First-principles data

compound  case  functional  remark  result
polar orthorhombic (Pca21) HfO2 with Bi on 6.25% of the cation sites and compensating vacancies on 1.56% of the O sites  zero external stress, single Hf30Bi2O63 SQS cell, lowest-lying free (unconstrained) switching path found, 32-f.u. cell  DFT-LDA  not checked against measurements  polarization switching barrier 48.1 meV per formula unit
polar orthorhombic (Pca21) HfO2 with Er on 6.25% of the cation sites and compensating vacancies on 1.56% of the O sites  zero pressure, one Hf30Er2O63 SQS  HSE06 hybrid DFT  not checked against measurements; 4f levels left out  theoretical electronic band gap (counting any defect levels) 5.01 eV
Na + Pd system (two neutral atoms in free space)  b = 0 trajectory on the lowest electronic state found, as a function of relative translational energy  scalar-relativistic ωB97M-V  not checked against measurements  closest-approach distance at 1 eV 1.908 Å; closest-approach distance at 3 eV 1.729 Å; closest-approach distance at 10 eV 1.473 Å; closest-approach distance at 30 eV 1.231 Å; closest-approach distance at 100 eV 0.962 Å; closest-approach distance at 300 eV 0.721 Å
amorphous In-Ga-Zn-O (In:Ga:Zn = 5:1:6)  O atom (bonded to 1 In and 2 Zn; 2.74 Å from the defect) at an O vacancy holding one H (charge +1; as H on metal; the missing O was bonded to 4 In; nearest metals In at 1.9 Å, In at 2.3 Å, In at 2.3 Å, In at 2.4 Å and In at 3.8 Å)  HSE06 on r2SCAN geometries  such values missed their lab check; a learned potential made the glass  C_Q (e²qQ/h) of ¹⁷O -5.71 MHz
a free-standing (111) film of 3 cation layers cut from polar orthorhombic (Pca21) Hf0.5Zr0.5O2  polar axis c, Hf and Zr in alternate planes, with 4 H2O taken up on each face and 1 × (H⁺ taken off on the positive face and H⁺ added on the negative face) per 45 Å² cell  r2SCAN+rVV10  not checked against measurements  tensile (+) or compressive (−) surface stress along the cell's 7.14 Å axis 0.86 N/m; surface stress f_⊥ (perpendicular to the 7.14 Å cell edge, positive for tension) 0.85 N/m; surface shear stress magnitude along the 7.14 Å cell vector 0.02 N/m
gas-phase dissociative electron attachment e⁻ + SiH3(NEtMe) → SiH3 + NEtMe⁻  -  PBE0-D3(BJ)//ωB97X-D3(BJ)  not checked against measurements  thermochemical threshold E_th(0 K) 3.08 eV
addition MoO2F2(g) + N2H4(g) → MoO(NH2NH)(OH)F2(g)  -  PBE0-D3(BJ)//ωB97X-D3(BJ)  not checked against measurements  298 K reaction enthalpy -58.4 kJ/mol
bare Ru(0001) surface  Si atom (in C3H7Cl2Si; bonded to C and 2 Cl, and to Ru of the surface) of reacted Si(nPr)Cl3 (split into C3H7Cl2Si (on Ru) and Cl (on Ru)), areal coverage of 0.99 per square nanometer  RPBE ΔSCF on r2SCAN+rVV10 geometries  not checked against measurements; other products may be lower  core-level Si 2p3/2 binding-energy shift (relative to Si bonded to C and 3 Cl in gaseous Si(nPr)Cl3, after adding the adsorbate-free surface's work function) -3.05 eV
gaseous CH2=CHCN⁺  doublet, cation of: acrylonitrile  ωB97X-D3(BJ)  -  ZPVE 1.343 eV; min. harmonic vib. freq. 214 cm⁻¹; maximum harmonic wavenumber ν̃_max 3277 cm⁻¹
first intermediate in the aqueous cleavage of the Si-H bond of Si(SiH3)(CH3)(OH)-H (a cluster model of silicon with carbon) by F⁻  3 further explicit waters, etchant at 1 mol/L, associative path; at this point: adduct  B3LYP-D4/C-PCM  -  Si(central)–H(leaving) bond length 1.487 Å; silicon–fluorine distance in the new bond 1.914 Å; entering group–reaction centre–leaving group bond angle 84 °
GeH2(GeH3)-GeH3 + NH3 reaction in water (Ge-Ge cleavage, Ge cluster model)  with 3 extra water molecules treated explicitly, 1 mol L⁻¹ etchant, direct pathway involving no adduct  r2SCAN-D4/SMD//B3LYP-D4  this method missed its lab check; no saddle was found, so a constrained structure stands in for it  free energy of the second transition state (formation of the Ge–O bond) relative to the isolated reactants at 25 °C 147.7 kJ/mol
amorphous In-Ga-Zn-O (In:Ga:Zn = 4:2:3)  O atom (bonded to 2 In and 1 Ga; 3.39 Å from the defect) at an O vacancy holding two H (charge +2; as one H on metal and a hydroxyl; the missing O was bonded to 3 In; nearest metals In at 2.1 Å, In at 2.5 Å, Zn at 2.8 Å, In at 2.9 Å and Zn at 3.4 Å)  r2SCAN meta-GGA  not checked against measurements; a learned potential made the glass; without the cell's charged background, about 0.2 eV higher per unit of positive charge; with the core hole its sign may differ  initial-state oxygen 1s core-electron binding energy minus its mean value in the film without defects 0.22 eV; O 1s binding energy shift in the initial-state approximation, relative to the same atom without the defect 0.10 eV